DFT results

Calculations on the (010) surface of Ca6PdAu5 in Cmmm (15.1 Å film) with DFT (PBEsol) yield a work function of 2.93 eV.
With DFT (LDA), we obtain for a (110)-oriented surface of cubic AlFeRuTi in F-43m (8.4 Å film) a work function of 4.59 eV.
With hybrid DFT (HSE06), we obtain for the (001) surface of HfRhAl in Pnma (11.2 Å film) a work function of 3.85 eV.
Calculations on a (10-10)-oriented surface of rhombohedral TaCaN₂ in R-3m (5.4 Å film) with HSE03+SOC yield a work function of 3.74 eV.
Calculations on a film with its surfaces parallel to the (110) planes of Ag₂RuSc₃ (about 9 Å thick (on the ordered crystal's own axes), with Cd for the outermost Ag) with DFT (LDA) yield a work function of 3.66 eV.
With r2SCAN+D3(BJ)-ATM, we obtain for a (100)-oriented surface of monoclinic GaZn₈Ag₂ in C2/m (6.7 Å film) a work function of 4.41 eV.
Calculations on a film with its surfaces parallel to the (10-10) planes of In₆MgCa₂ (about 11 Å thick (on the ordered crystal's own axes), with Tl for the outermost In) with DFT (r2SCAN) yield a work function of 3.45 eV.
With hybrid DFT (HSE06), we obtain for a (100)-oriented surface of tetragonal Ti₄N₃ in I4/mmm (6.3 Å film) a work function of 2.74 eV.
Calculations on the (110) surface of Ti4NbRu5 in P4/mmm (4.3 Å film) with hybrid DFT (HSE06) yield a work function of 4.42 eV.
Calculations on a (111)-oriented surface of cubic Al₃U in Pm-3m (4.9 Å film) with DFT (PBEsol) (remark: not the ground state) yield a work function of 3.70 eV.
Calculations on a film with its surfaces parallel to the (010) planes of CuSr₂Ge₂ (about 9 Å thick (on the ordered crystal's own axes), with Ba for the outermost Sr) with DFT (PBEsol) yield a work function of 2.74 eV.
With SOGGA, we obtain for a 2D sheet of monoclinic Ni₂VTe₃ in P2₁/m (1 layer) a work function of 4.57 eV.
With DFT (PBEsol), we obtain for a (0001)-oriented surface of rhombohedral Mo₂WV₂ in R-3m (17.7 Å film) a work function of 4.02 eV.
Calculations on a (11-20)-oriented surface of rhombohedral Sc₂SiSe in R-3m (7.6 Å film) with DFT (PBEsol) yield a work function of 3.98 eV.
With rev-vdW-DF2, we obtain for a (010)-oriented surface of orthorhombic Al₂MgBaSi in Imm2 (9.2 Å film) a work function of 3.52 eV.
Calculations on a (100)-oriented surface of tetragonal Ni₂MoSi₂ in P4/mbm (10.1 Å film) with HISS yield a work function of 5.37 eV.
With HSEsol, we obtain for a (100)-oriented surface of monoclinic MoTi₃N₂ in C2/m (8.5 Å film) a work function of 3.31 eV.
Calculations on the (110) surface of HfCu4Zn4 in I4/mmm (11.9 Å film) with DFT (r2SCAN) yield a work function of 4.51 eV.
With DFT (PBEsol), we obtain for the (101) surface of Zr4ZnSb in P4/mcc (6.5 Å film) a work function of 3.69 eV.
Calculations on a (001)-oriented surface of orthorhombic RuMn₅Nb₆ in Immm (19.4 Å film) with hybrid DFT (HSE06) yield a work function of 4.52 eV.
With DFT (r2SCAN), we obtain for the (10-10) surface of β-Cr2N in P-31m (4.1 Å film) a work function of 4.23 eV. Experiment gives Cr2N (P-31m) a work function of 3.45 eV (film, ion-plasma coating, glow-discharge cleaned, contact potential difference).
Calculations on a (11-20)-oriented surface of trigonal WTaN₂ in P3m1 (4.5 Å film) with DFT (PBEsol) yield a work function of 3.83 eV.
Calculations on a (010)-oriented surface of monoclinic Sn₅Se₅S in C2/m (8.7 Å film) with WC yield a work function of 4.71 eV.
Calculations on a (110) film of MgNi2Ga (about 8 Å thick, with Sn for the outermost Ga) with DFT (r2SCAN) yield a work function of 4.13 eV.
Calculations on a (110)-oriented surface of orthorhombic Cu₇Ag₃ in Pmmm (4.0 Å film) with hybrid DFT (HSE06) (remark: doubtful: the cells may differ in a second way, such as a distortion that only some of them made, so their differences needn't come from the stated change) yield a work function of 4.41 eV.
With DFT (r2SCAN), we obtain for a film with its surfaces parallel to the (100) planes of ZnCaBa (about 14 Å thick (on the ordered crystal's own axes), with Sr for the outermost Ca) a work function of 2.69 eV.
Calculations on a (010)-oriented surface of monoclinic Fe₂Ca₂Ge₂N in C2/m (7.9 Å film) with r2SCAN+rVV10 yield a work function of 3.87 eV.
With DFT (PBEsol), we obtain for a (11-20)-oriented surface of δ-Al₃Pd₂ (8.4 Å film) a work function of 4.75 eV.
Calculations on a (101)-oriented surface of tetragonal Pt₃Sc₂Ca in P4/mmm (12.4 Å film) with r2SCAN+SOC yield a work function of 3.45 eV.
Calculations on a (110)-oriented surface of tetragonal AlCo₂Si in P4/mmm (11.4 Å film) with SCAN+rVV10 yield a work function of 5.06 eV.
With DFT (r2SCAN), we obtain for a (0001)-oriented surface of hexagonal Bi₃Au₃Ba in P6₃/m (4.8 Å film) a work function of 2.68 eV.
Calculations on a film with its surfaces parallel to the (100) planes of GaCu₂Ca₂ (about 8 Å thick, with Ba for the outermost Ca) with HISS yield a work function of 2.22 eV.